CdI2-type I₂Mg (P-3m1, #164) by HSEsol => formation energy -1.22 eV per atom; vs experimental value: formation enthalpy -367 kJ/mol (CdI2 type)